Computed values

Q: What does PBEsol (partly with r2SCAN force constants) + T-matrix and Boltzmann transport give for Si on O's site in ZnInGaO4 (R3m) (ordered model, (1 Zn + 3 In)-coordinated O site, charge +4, Si relaxed off the site, like an interstitial beside a vacancy, no free-carrier scattering, 1e20 defects/cm³) (remark: the same calculation in r2SCAN missed its lab check on dopants that give free carriers; the defect's scattering is probably a little low; the real, disordered material conducts heat much less well; rough, as an atom is too loosely held to be harmonic)?
A: The mean phonon scattering rate at 0.5 THz due solely to defect-induced IFC changes is 0.67 ns⁻¹, the mean phonon scattering rate at 1 THz due solely to defect-induced IFC changes is 99 ns⁻¹, the mean phonon scattering rate at 1.5 THz due solely to defect-induced IFC changes is 110 ns⁻¹, the mean phonon scattering rate at 2 THz due solely to defect-induced IFC changes is 260 ns⁻¹, the mean phonon scattering rate at 3 THz due solely to defect-induced IFC changes is 140 ns⁻¹ and the mean phonon scattering rate at 4 THz due solely to defect-induced IFC changes is 160 ns⁻¹.

Task: estimate the r2SCAN + T-matrix and Boltzmann transport result for the W interstitial (Wᵢ) in c-BAs (charge state 0, 1×10²⁰ defects per cm³) (remark: this method missed its lab check; rough, as a distortion around the defect is nearly unstable).
Answer: mean phonon scattering rate at 1.5 THz due solely to defect-induced IFC changes 2.6 ns⁻¹, mean phonon scattering rate at 2 THz due solely to defect-induced IFC changes 13 ns⁻¹, mean phonon scattering rate at 3 THz due solely to defect-induced IFC changes 440 ns⁻¹, mean phonon scattering rate at 4 THz due solely to defect-induced IFC changes 94 ns⁻¹, mean phonon scattering rate at 6 THz due solely to defect-induced IFC changes 140 ns⁻¹ and mean phonon scattering rate at 8 THz due solely to defect-induced IFC changes 140 ns⁻¹

Q: What does HSE06 (partly with r2SCAN force constants) + T-matrix and Boltzmann transport give for a Mn substitutional on Ga (Mn(Ga)) in β-Ga₂O₃ (uncharged, at the octahedral gallium position, 4 unpaired e⁻, 1×10²⁰ defects per cm³) (remark: the same calculation in r2SCAN missed its lab check; leaves out scattering by the defect's spin or reorientation; the longest shear waves are probably too slow)?
A: The mean phonon scattering rate at 1 THz due solely to defect-induced IFC changes is 0.30 ns⁻¹.

Q: What does r2SCAN + T-matrix and Boltzmann transport give for a C substitutional on Zn (C(Zn)) in zinc-blende ZnSe (F4̄3m, No. 216) (charge state 0, 1×10²⁰ defects per cm³) (remark: this method missed its lab check)?
A: The mean phonon scattering rate at 0.5 THz due solely to defect-induced IFC changes is 0.56 ns⁻¹, the mean phonon scattering rate at 1 THz due solely to defect-induced IFC changes is 20 ns⁻¹, the mean phonon scattering rate at 1.5 THz due solely to defect-induced IFC changes is 100 ns⁻¹, the mean phonon scattering rate at 2 THz due solely to defect-induced IFC changes is 39 ns⁻¹ and the mean phonon scattering rate at 3 THz due solely to defect-induced IFC changes is 28 ns⁻¹.

Task: estimate the PBEsol (partly with r2SCAN force constants) + T-matrix and Boltzmann transport result for a Ta substitutional on C (Ta(C)) in 4H-SiC (P6₃mc, No. 186) (4H polytype, C k site, charge state +2, 1 unpaired electron, Ta relaxed off-site, free-carrier scattering neglected, defect concentration 1×10²⁰ cm⁻³) (remark: the same calculation in r2SCAN missed its lab check on dopants that give free carriers; the defect's scattering is probably a little low; leaves out scattering by the defect's spin or reorientation; from a small supercell, whose images affect the defect strongly).
Answer: mean phonon scattering rate at 2 THz due solely to defect-induced IFC changes 0.69 ns⁻¹, mean phonon scattering rate at 3 THz due solely to defect-induced IFC changes 4.1 ns⁻¹, mean phonon scattering rate at 4 THz due solely to defect-induced IFC changes 20 ns⁻¹, mean phonon scattering rate at 6 THz due solely to defect-induced IFC changes 190 ns⁻¹, mean phonon scattering rate at 8 THz due solely to defect-induced IFC changes 190 ns⁻¹ and mean phonon scattering rate at 12 THz due solely to defect-induced IFC changes 220 ns⁻¹

Task: estimate the HSE06 (partly with r2SCAN force constants) + T-matrix and Boltzmann transport result for a B substitutional on Si (B(Si)) in beta-Si₃N₄ (charge state q = 0, spin S = 1/2, defect density 1×10²⁰ cm⁻³) (remark: the same calculation in r2SCAN missed its lab check; leaves out scattering by the defect's spin or reorientation; this method makes the pure crystal's conductivity far too high).
Answer: mean phonon scattering rate at 2 THz due solely to defect-induced IFC changes 0.12 ns⁻¹, mean phonon scattering rate at 3 THz due solely to defect-induced IFC changes 0.96 ns⁻¹, mean phonon scattering rate at 4 THz due solely to defect-induced IFC changes 2.3 ns⁻¹, mean phonon scattering rate at 6 THz due solely to defect-induced IFC changes 50 ns⁻¹, mean phonon scattering rate at 8 THz due solely to defect-induced IFC changes 81 ns⁻¹ and mean phonon scattering rate at 12 THz due solely to defect-induced IFC changes 76 ns⁻¹

Q: What does r2SCAN + T-matrix and Boltzmann transport give for interstitial Cr in zinc-blende GeSi (F-43m) (ordered model, charge +1, 5 unpaired electrons, no free-carrier scattering, 1e20 defects/cm³) (remark: this method missed its lab check on dopants that give free carriers; leaves out scattering by the defect's spin or reorientation; the real, disordered material conducts heat much less well)?
A: The mean phonon scattering rate at 0.5 THz due solely to defect-induced IFC changes is 0.0024 ns⁻¹, the mean phonon scattering rate at 1 THz due solely to defect-induced IFC changes is 0.037 ns⁻¹, the mean phonon scattering rate at 1.5 THz due solely to defect-induced IFC changes is 0.20 ns⁻¹, the mean phonon scattering rate at 2 THz due solely to defect-induced IFC changes is 0.84 ns⁻¹, the mean phonon scattering rate at 3 THz due solely to defect-induced IFC changes is 14 ns⁻¹ and the mean phonon scattering rate at 4 THz due solely to defect-induced IFC changes is 22 ns⁻¹.

Q: What does r2SCAN + T-matrix and Boltzmann transport give for Nb on Ga's site in zinc-blende GaAs (F-43m) (charge +1, 1 unpaired electron, no free-carrier scattering, 1e20 defects/cm³) (remark: this method missed its lab check on dopants that give free carriers; the defect's scattering is probably a little low; leaves out scattering by the defect's spin or reorientation; sensitive to a small gap between the defect's levels)?
A: The mean phonon scattering rate at 0.5 THz due solely to defect-induced IFC changes is 0.091 ns⁻¹, the mean phonon scattering rate at 1 THz due solely to defect-induced IFC changes is 2.1 ns⁻¹, the mean phonon scattering rate at 1.5 THz due solely to defect-induced IFC changes is 21 ns⁻¹, the mean phonon scattering rate at 2 THz due solely to defect-induced IFC changes is 74 ns⁻¹, the mean phonon scattering rate at 3 THz due solely to defect-induced IFC changes is 45 ns⁻¹ and the mean phonon scattering rate at 4 THz due solely to defect-induced IFC changes is 7.1 ns⁻¹.